DFT results

| formula | space group | method | modulus of elasticity in shear [GPa] | E-modulus [GPa] |
|---|---|---|---|---|
| Ca3Al2N4 | C2/c | DFT (r2SCAN) | 76 | 188 |
| NdPdZn | P-62m | DFT (r2SCAN) | 28 | 77 |
| CaRhIn | Pnma | r2SCAN+rVV10 | 26 | 71 |
| La2AlGe2 | C2/c | DFT (r2SCAN) | 44 | 109 |
| Sc2Ni15Cu2 | R-3m | DFT (r2SCAN) | 80 | 209 |
| Pt2PdSi | Pnma | DFT (r2SCAN) | 43 | 120 |
| monoclinic Cr3Te4 | - | DFT (r2SCAN) | 29 | 73 |
| Ge2Sb2Se5 | P-3m1 | r2SCAN+rVV10 | 28 | 68 |